First-principles data

- C3H20N4S10 [Fmm2], at 1 GPa: r²SCAN+D3(BJ) (remark: without LO-TO splitting) top optical phonon 3202 cm-1
- BaWPO6 [P312]: MACE-MPA-0 (machine-learned potential) (remark: without LO-TO splitting) top optical phonon 734 cm-1